wurtzite gallium nitride [P6$_{3}$mc], Li replacing Ga adjacent to O replacing N (Li$_{Ga}$–O$_{N}$), in its lowest form at each charge by HSEsol (remark: not checked against measurements) => P$_{min}$ (q = +1, E$_{F}$ at VBM), lowest principal value of the elastic dipole tensor P$_{ij}$ (P > 0 for expansion) -0.3 eV, middle eigenvalue of the elastic dipole tensor, charge state +1, E$_{F}$ at the valence band maximum (positive for lattice expansion) 2.9 eV, maximum principal elastic dipole, charge +1, E$_{F}$ − E$_{VBM}$ = 0 (positive for expansion) 8.1 eV
rock salt magnesium oxide, C replacing O (C$_{O}$), charge +4, C relaxed off the site, like an interstitial beside a vacancy, no free-carrier scattering, 1e20 defects/cm³ by PBEsol (partly with r2SCAN force constants) + T-matrix and Boltzmann transport (remark: the same calculation in r2SCAN missed its lab check on dopants that give free carriers) => LTC at 300 K with the defect modelled solely by its mass difference ΔM 54.0 W m-1 K-1
I–Pt pair (neutral atoms, isolated), lowest electronic state found, relative to the separate atoms by scalar-relativistic PBE0 (remark: not checked against measurements) => interaction energy ΔE$_{int}$ at 0.4 Å 8798.2 eV, interaction energy ΔE$_{int}$ at 0.45 Å 6132.8 eV, interaction energy ΔE$_{int}$ at 0.5 Å 4430.2 eV, interaction energy ΔE$_{int}$ at 0.6 Å 2477.7 eV, interaction energy ΔE$_{int}$ at 0.7 Å 1431.7 eV, interaction energy ΔE$_{int}$ at 0.8 Å 853.8 eV
clean Si(001)-2×1, with its top layer of Ge, reaction Si (second layer) + Ge (top layer) → Si (top layer) + Ge (second layer) (direct exchange between the top two layers; the two bonded atoms swap places directly, with no adatom or vacancy to help), 2.36 nm² cell by RPBE//r2SCAN+rVV10 (remark: not checked against measurements) => ΔE‡ 1.45 eV, reverse activation barrier E$_{a}$(rev) 1.06 eV, overall reaction barrier, maximum energy rise from any state to a subsequent state 1.45 eV